First-principles data

[PBEsol] hexagonal ScRu3B2 (scandium ruthenium boride) (P6/mmm, #191): volume = 12 Å^3/atom
[HSE06] antiperovskite Mg3NBi, at 20 GPa: computed direct gap E_g,dir = 1.616 eV